First-principles data

Calculations on Nb6Mo3Rh in P2_1/m with r2SCAN meta-GGA yield a mean Nb Bader volume of 15.5 Å^3, a mean Mo Bader volume of 18.4 Å^3 and a mean Rh Bader volume of 19.9 Å^3.
With r²SCAN shifted to the HSE06 gap, we obtain for silver tetrafluoroaurate in I4/mcm a refractive index perpendicular to the c axis at 589 nm of 1.97 and an index of refraction along c at a wavelength of 589 nm of 2.24.
With r²SCAN+rVV10 shifted to the HSE06 gap, we obtain for Hg2PBrCl in C2/m a refractive index in the long-wavelength limit of 2.57, an optical permittivity ε_opt of 6.59, a refractive index at a wavelength of 589 nm of 2.78, a zero-frequency electronic birefringence Δn(0) of 0.090, a birefringence at 589 nm of 0.131 and a direct absorption onset at α = 1 μm⁻¹ of 2.94 eV.
With r²SCAN+U, we obtain for Ni5O8 in R-3m a Ni 3d electron count per atom (filled states) of 8.1, an occupied Ni 3d band centre relative to the VBM of -3.43 eV, an O 2p electron count per atom (filled states) of 4.9 and an occupied O 2p band centre relative to the VBM of -3.55 eV.
With r2SCAN meta-GGA, we obtain for Mg3Te4O11 in P-1 an average volume per atom of 14.2 Å³ per atom.
With r2SCAN meta-GGA, we obtain for Rh3Cu in C2/m a G-modulus of 119 GPa, a modulus of elasticity in tension of 308 GPa, a Poisson's ratio σ of 0.29, a crystallographic density Dx of 11.6 g/cm3, a bulk modulus −V(∂P/∂V) of 247 GPa and a universal anisotropy index A^U of 0.53.
Calculations on Hf2CuAg3 in P4mm with r2SCAN meta-GGA yield a resistivity × MFP, worst axis of 32.3 ×10⁻¹⁶ Ω m² and a transport spin polarisation of -4 %.
Calculations on La8PtP3Te4 in R-3m with r²SCAN+rVV10 yield a bulk modulus B of 66 GPa.
With r²SCAN+rVV10, we obtain for BaCdBiF in P4/nmm a mh (∥ ab) of 0.27 m_0.
With r2SCAN meta-GGA, we obtain for BaY2Ni4Ga2 in C2/m an imaginary part of the dielectric constant due to interband transitions at 0.5 eV of 78, an imaginary part of the dielectric constant due to interband transitions at 0.75 eV of 42, an imaginary part of the dielectric constant due to interband transitions at 1 eV of 30, an imaginary part of the dielectric constant due to interband transitions at 1.25 eV of 23, an imaginary part of the dielectric constant due to interband transitions at 1.5 eV of 19 and an imaginary part of the dielectric constant due to interband transitions at 2 eV of 16.
With r²SCAN+rVV10 shifted to the HSE06 gap, we obtain for C15H13ClN2O in P2_1 a direct absorption onset at α = 1 μm⁻¹ of 4.29 eV, a theoretical energy difference ΔE (absorption onset minus band gap) of 0.06 eV, a direct absorption onset at α = 10 μm⁻¹ of 4.29 eV, a direct-transition absorption coefficient α(589 nm) of 0.00 per μm and an ideal PCE at 0.5 μm absorber thickness (direct transitions only) of 0.0 %.
With r²SCAN+rVV10, we obtain for Na2InNpSe4 in P2/m a ΔEf of -1.34 eV per atom.
With r2SCAN meta-GGA, we obtain for Ca2La3N4 in C2/m (remark: metallic, and in good metals electrons carry most of the heat) a B/G of 1.67, a longitudinal sound velocity vL of 5.34 km s⁻¹, a shear wave velocity of 3.08 km s⁻¹, an average sound speed v_avg of 3.42 km s⁻¹, a θD of 376 K and a κ_min of 0.87 W/m-K.
With r2SCAN meta-GGA, we obtain for Pt6ZnSn in P4/mmm an imaginary part of the dielectric constant due to interband transitions at 0.5 eV of 31, an imaginary part of the dielectric constant due to interband transitions at 0.75 eV of 29, an imaginary part of the dielectric constant due to interband transitions at 1 eV of 26, an imaginary part of the dielectric constant due to interband transitions at 1.25 eV of 27, an imaginary part of the dielectric constant due to interband transitions at 1.5 eV of 35 and an imaginary part of the dielectric constant due to interband transitions at 2 eV of 40.
With r2SCAN meta-GGA, we obtain for YHf2Pd9 in P4/mmm a Re εr at 633 nm wavelength of 33 and an imaginary part of the dielectric function at 633 nm of 28.
Calculations on C12H14O4S in P21 with r²SCAN+rVV10 yield a mean atoms-in-molecules (AIM) charge on C of 0.13 e, a mean atoms-in-molecules (AIM) charge on H of 0.07 e, a mean atoms-in-molecules (AIM) charge on O of -1.28 e and a mean atoms-in-molecules (AIM) charge on S of 2.58 e.
Calculations on La2AgGa3Al4 in P-4m2 with r2SCAN meta-GGA yield a Re εr at 633 nm wavelength of -1.8 and an imaginary part of the dielectric function at 633 nm of 29.
Experimentally, HfS2 (P-3m1) has a band gap of 1.9 eV. Calculations on hafnium disulphide in R-3m with GW (G₀W₀@r²SCAN) yield a theoretical minimum vertical gap between the valence and conduction bands of 3.26 eV, a spectral weight of the quasiparticle peak at the VBM of 0.76, a spectral weight of the quasiparticle peak at the CBM of 0.78, a theoretical fundamental gap including spin–orbit effects of 2.11 eV and a theoretical spin-orbit-corrected direct band-gap energy of 3.19 eV.
Calculations on K5Np3O12 in P-62m with r²SCAN+U yield a ΔEf of -2.59 eV per atom.
With r²SCAN+U, we obtain for MnAlF5 in Immm a ⟨μ_spin(Mn)⟩ including induced moments of 5 μ_B.
Calculations on La5BiSb4 in R-3m with r²SCAN+rVV10 yield a dNN(La–Sb) of 3.27 angstrom and a dNN(La–Bi) of 3.30 angstrom.
With r²SCAN shifted to the HSE06 gap, we obtain for podlesnoite (BaCa2(CO3)2F2) a direct absorption onset at α = 1 μm⁻¹ of 7.30 eV, a theoretical energy difference ΔE (absorption onset minus band gap) of 0.52 eV, a direct absorption onset at α = 10 μm⁻¹ of 8.45 eV, a direct-transition absorption coefficient α(589 nm) of 0.00 per μm and an ideal PCE at 0.5 μm absorber thickness (direct transitions only) of 0.0 %.
Calculations on Fr2CrAs2 in Ibam with r²SCAN+rVV10 yield a mean Fr Bader volume of 44.5 Å^3, a mean Cr Bader volume of 13.9 Å^3 and a mean As Bader volume of 40.3 Å^3.
With r2SCAN meta-GGA, we obtain for Zr2Ti3Ge4 in P21/c a plasma frequency of 2.52 eV, a root-mean-square Fermi velocity of 2.59 ×10⁵ m/s, a bulk resistivity × electron mean free path of 21.5 ×10⁻¹⁶ Ω m², a min. plasma freq. of 2.10 eV, an ωp,max of 2.80 eV and a resistivity–mean free path product along the best axis of 17.8 ×10⁻¹⁶ Ω m².
With r2SCAN meta-GGA, we obtain for Ba2Pd5Cu5 in Pmmm a N(EF) of 0.27 per eV per atom.
With r²SCAN shifted to the HSE06 gap, we obtain for LiCeZnAs2 in P3m1 a refractive index perpendicular to the c axis at 589 nm of 3.79 and an index of refraction along c at a wavelength of 589 nm of 3.83.
With r2SCAN meta-GGA, we obtain for YSc3(BO3)4 in R32 a G-modulus of 54.0 GPa, a modulus of elasticity in tension of 146 GPa, a Poisson's ratio σ of 0.35, a crystallographic density Dx of 3.53 g/cm3, a bulk modulus −V(∂P/∂V) of 159 GPa and a universal anisotropy index A^U of 2.6.
Calculations on Ca3Cu8Ag in R3m with r2SCAN meta-GGA yield a N(EF) of 0.52 per eV per atom.
Calculations on Rb2PbBe2F8 in R-3m with r2SCAN meta-GGA yield a dNN(Be–F) of 1.53 angstrom, a dNN(Pb–F) of 2.56 angstrom and a dNN(Rb–F) of 2.68 angstrom.
Calculations on Ba2Ag3AuSb4 in P-4m2 with r²SCAN+rVV10 yield a reflectance at 450 nm of 51 %, a reflectance at 550 nm of 44 %, a reflectance at 633 nm of 37 % and a reflectance at 650 nm of 36 %.
With r2SCAN meta-GGA, we obtain for NaNb13O33 in C2/m a mean Na Bader volume of 10.7 Å^3, a mean Nb Bader volume of 9.4 Å^3 and a mean O Bader volume of 15.5 Å^3.
Calculations on RbLuSiS4 in Pnma with r²SCAN+rVV10 yield an average volume per atom of 24.6 Å³ per atom.